Computed values

r²SCAN ΔSCF gives a Ti atom (bonded to 5 N at 2.07 to 2.16 Å; 2.2 Å from the defect's centre; 4.3 Å into the electrode from the electrode's other outer plane) at an N vacancy (4.3 Å into the electrode from the electrode's outer plane) in a stack of MIM structure with a monoclinic ZrO$_{2}$(010) dielectric, TiN(001) electrodes and 5.5 × 10¹⁴ cm⁻² of excess O (remark: atoms' shifts narrowly missed their lab check; one small model of the interface) a Ti 2p core-level shift relative to the same atom in the defect-free structure of -0.26 eV.

r²SCAN ΔSCF predicts that Re incorporated on the Ti sublattice in antiferrodistortive SrTiO$_{3}$ (charge +3, atom: Ti with 6 O at 1.92 to 2.00 Å, 5.5 Å from the defect) (remark: such values missed their lab check, which had only other elements) has a binding-energy shift of the Ti 2p photoemission peak from its position in the defect-free material of 0.10 eV, an initial-state term of ΔE$_{B}$(Ti 2p) (defective minus perfect crystal) of 0.07 eV and a ΔE$_{B}$(Ti 2p) due to final-state effects (vs. the pristine host) of 0.03 eV.

HSE06 ΔSCF on r²SCAN geometries gives Si incorporated on the Zr sublattice neighboring Ti incorporated on the Zr sublattice in monoclinic ZrO$_{2}$ (P2$_{1}$/c) (charge 0, atom: Ti with 7 O at 1.87 to 2.38 Å and 1 Si at 2.87 Å, part of the defect) (remark: such values missed their lab check, which had only other elements) a Ti 2p BE shift referenced to the titanium-on-zirconium defect with charge 0 of 0.04 eV.

HSE06 ΔSCF on r²SCAN geometries gives Bi incorporated on the Ti sublattice in anatase TiO$_{2}$ (charge -1, atom: Ti with 6 O at 1.91 to 2.01 Å, 3.2 Å from the defect) (remark: such values missed their lab check, which had only other elements) a binding-energy shift of the Ti 2p photoemission peak from its position in the defect-free material of -0.64 eV.

HSE06 ΔSCF on r²SCAN geometries predicts that F incorporated on the O sublattice neighboring Ti incorporated on the Hf sublattice in zircon-type HfSiO$_{4}$ (charge +1, atom: Ti with 7 O at 1.94 to 2.27 Å, part of the defect) (remark: such values missed their lab check, which had only other elements) has a Ti 2p BE shift referenced to the titanium-on-hafnium defect with charge 0 of 0.48 eV.

HSE06 ΔSCF on r²SCAN geometries predicts that S incorporated on the O sublattice neighboring Ti incorporated on the Hf sublattice in monoclinic HfO$_{2}$ (P2$_{1}$/c) (charge 0, on the O site with 4 Hf at 2.14 to 2.25 Å, atom: Ti with 5 O at 1.82 to 2.48 Å and 1 S at 2.29 Å, part of the defect) (remark: such values missed their lab check, which had only other elements) has a Ti 2p BE shift referenced to the titanium-on-hafnium defect with charge 0 of -0.78 eV.

PBEsol ΔSCF on r²SCAN geometries gives a Ti atom (bonded to 1 O at 2.04 Å, 1 C at 2.07 Å and 4 N at 2.08 to 2.26 Å; bonded to the added C; in the electrode's outer plane) at C on N's site (in the electrode's outer plane) in a stack of TiN(001)–monoclinic HfO$_{2}$(010)–TiN(001) sandwich structure (remark: atoms' shifts narrowly missed their lab check; one small model of the interface; the stack has a lower, rebuilt form) a Ti 2p core-level shift relative to the same atom in the defect-free structure of -0.11 eV, a Ti 2p binding-energy shift excluding final-state screening, vs. the same atom with no defect of -0.22 eV and a final-state term of ΔE$_{B}$(Ti 2p) relative to the same atom in the defect-free model of 0.11 eV.

r²SCAN ΔSCF gives Ga incorporated on the Hf sublattice neighboring Ti incorporated on the Hf sublattice in ordered Hf$_{0.5}$Zr$_{0.5}$O$_{2}$ (Pc) (polar orthorhombic phase, Hf and Zr in alternate (001) planes, charge -1, atom: Ti with 7 O at 1.80 to 2.46 Å, part of the defect) (remark: such values missed their lab check, which had only other elements) a Ti 2p BE shift referenced to the titanium-on-hafnium defect with charge 0 of -0.37 eV, an initial-state term of ΔE$_{B}$(Ti 2p) (reference: Ti on the Hf site, defect charge 0) of -0.48 eV and a final-state screening term in ΔE$_{B}$(Ti 2p) relative to Ti_Hf(q = 0) of 0.11 eV.

r²SCAN ΔSCF gives a Ti atom (bonded to 3 N at 1.98 to 2.11 Å, 2 O at 2.15 to 2.17 Å and 1 Cl at 2.35 Å; bonded to the added Cl; in the electrode's outer plane that the polarization points towards) at Cl on O's site (1.5 Å into the orthorhombic Hf0.5Zr0.5O2 from the electrode's outer plane that the polarization points towards) in a stack of TiN(111)/o-Hf$_{0.5}$Zr$_{0.5}$O$_{2}$/TiN(111) heterostructure with extra O at an areal density of 5.6 nm⁻² (remark: atoms' shifts narrowly missed their lab check; one small model of the interface; the oxide has a head-to-head domain wall) a Ti 2p core-level shift relative to the same atom in the defect-free structure of -0.36 eV.